CH3C(CH)C(CH)CH3 adsorbed on Al/Ru-terminated RuAl(110) / rev-vdW-DF2 / net Bader charge on the adsorbate -1.29 e / work function change on adsorption (one adsorbate per 1.01 nm²) -0.68 eV / highest harmonic wavenumber of the adsorbate 3014 cm-1
pristine Ru(0001), band of the symmetric Ru-C stretch of CH2 bonded to C and three Ru (mixed with the skeletal bend at Ru bonded to C and 9 Ru; one mode per cell) at the reacting site before the step Et* → CH2=CH2* + H* (earlier: Et is adsorbed alone), lateral cell size 1.0 nm² / PBEsol (remark: not checked against measurements) / infrared intensity (per cell, field normal to the surface) 0.1 km/mol
gaseous Sb4, name: tetraantimony / G0W0@ωB97X-D3(BJ)//ωB97X-D3(BJ) (remark: not checked against measurements) / binding energy of occupied level 2 (counted from the highest, with levels of like energy grouped) 8.9 eV / binding energy of occupied level 3 (counted from the highest, with levels of like energy grouped) 9.9 eV / binding energy of occupied level 4 (counted from the highest, with levels of like energy grouped) 15.0 eV / binding energy of occupied level 5 (counted from the highest, with levels of like energy grouped) 20.4 eV
CO2* decomposition into CO* and O* on iridium (211) precovered with 7.3 CO nm⁻², simulation cell of 1.09 nm² in the surface plane / harmonic transition-state theory on r²SCAN+rVV10//rev-vdW-DF2 (remark: the same calculation in rev-vdW-DF2 missed its lab check on clean surfaces' barriers; the layer rearranges into a higher form than its reference, and a lower one may exist; the layer has a lower arrangement that the search missed; the barrier may be too high, as the path starts above the reactants' lowest state; counts from the reactant's rearranged layer) / log10 of the backward rate constant in s⁻¹ (300 °C, per site at unit coverages) -1.1
SiO2 on (001)-oriented Si, Si dangling bond (backed by three Si, a centre of the Pb family) near the interface, 0.9 Å into the Si from interface 1, total charge 0, reaction: Si-Cl + H2O → Si-OH + HCl / HISS (remark: one path at one site in one model; the products have a lower arrangement; not checked against measurements) / energy of the final state relative to the neutral passivated site alone and H2O in the gas 1.58 eV
amorphous In-Ga-Zn oxide (In:Ga:Zn = 4:1:1), O atom (bonded to 4 In at 2.02 to 2.52 Å), defect-free, quenched sample 6 / r2SCAN (remark: such values missed their lab check; a learned potential made the glass; the sign means little, as η is near 1) / quadrupole coupling C_Q of ¹⁷O -2.87 MHz / field-gradient asymmetry η 1
Si0.75Ge0.25(110)/SiO2 heterostructure with the Si0.75Ge0.25 epitaxially strained to Si, Si dangling bond (backed by two O and one Si) with added Cl (charge 0; 1.8 Å into the amorphous SiO2 from the interface; nearest its centre are Cl at 1.0 Å, Si at 1.0 Å and O at 2.1 Å) in a stack / PBEsol on HSE06 geometries (remark: atoms' shifts narrowly missed their lab check; one small model of the interface) / initial-state O 1s binding-energy shift caused by the defect (one atom 3.4 Å from the defect's centre) -0.12 eV / initial-state Si 2p binding-energy shift caused by the defect (one atom 3.5 Å from the defect's centre) 0.01 eV / initial-state O 1s binding-energy shift caused by the defect (one atom 3.7 Å from the defect's centre, the lower in value of 2 sorts there) -0.14 eV / initial-state O 1s binding-energy shift caused by the defect (one atom 3.7 Å from the defect's centre, the higher in value of 2 sorts there) 0.07 eV / initial-state Si 2p binding-energy shift caused by the defect (one atom 3.7 Å from the defect's centre) 0.07 eV / initial-state Si 2p binding-energy shift caused by the defect (one atom 3.8 Å from the defect's centre) -0.02 eV
second transition state in the aqueous oxidation of the Ge-Si bond of GeH2(OH)-SiH3 (a cluster model of SiGe) by peracetic acid with HF, 3 further explicit waters, etchant at 1 mol/L, its parts already together, multistep oxidation; at this point: Ge-O forms, Ge-Si breaks, O-O breaks and 3 H transfers / B3LYP-D4/C-PCM / Ge-Si distance (bond to the leaving group) 2.483 Å / magnitude of the imaginary frequency 485 cm-1 / Ge-O distance (forming bond) 2.659 Å / angle between the forming bond and the bond to the leaving group 41 degrees
hafnium zirconium oxide (HfZrO4) (Pc), hydrogen–aluminum defect pair (H_i–Al_Hf), polar orthorhombic phase, Hf and Zr in alternate (001) planes, charge +1, spin 1/2, about C1 symmetry, nucleus: O with 2 Hf at 2.06 to 2.13 Å and 1 Zr at 2.19 Å, 2.59 Å from the atom with the most spin / HSE06 (remark: a lower, rearranged state exists) / isotropic ¹⁷O hyperfine coupling a -12.2 MHz / axial ¹⁷O hyperfine coupling b (A∥ = a + 2b) -13.7 MHz / quadrupole coupling eQVzz/h of ¹⁷O 0.83 MHz / field-gradient asymmetry η 0.87 / net spin on the atom (in its Voronoi cell) 0.078 electrons / net s spin on the atom (in its PAW sphere) 0.002 electrons
anatase TiO2 (I41/amd), Mn on Ti's site, charge +1, spin 2, about Cs symmetry, nucleus: Ti with 6 O at 1.91 to 1.99 Å, 3.0 Å from the atom with the most spin / DD-PBE0 on HSE06 geometries (remark: hardly checked against measurements for such a metal; a lower, rearranged state exists; a state with opposed spins is lower; the ground state is unsure) / isotropic ⁴⁷Ti hyperfine coupling a -1.27 MHz / axial ⁴⁷Ti hyperfine coupling b (A∥ = a + 2b) -0.20 MHz
PH3 adsorbed on fluorinated α-Al2O3(0001), with 5.1 terminal F and 5.1 bridging F per nm², coverage 0.73 per nm², intact / r²SCAN+rVV10 / net Bader charge on the adsorbate 0.08 e / vacuum level shift on adsorption -1.06 eV
amorphous In-Ga-Zn-O (In:Ga:Zn = 1:4:1), O atom (bonded to 3 Ga; to 2 Ga without the defect; 3.00 Å from the defect) at interstitial H (charge +1; as a hydroxyl; nearest metals Zn at 2.5 Å, Ga at 2.6 Å, In at 2.6 Å, Ga at 2.8 Å and Ga at 2.8 Å) / r2SCAN (remark: not checked against measurements; a learned potential made the glass; includes a lasting rearrangement of the glass; without the cell's charged background, about 0.2 eV higher per unit of positive charge; with the core hole its sign may differ) / initial-state O 1s binding-energy shift (relative to its element's mean in the defect-free film) -0.18 eV / initial-state O 1s binding-energy shift (relative to the same atom without the defect) 0.28 eV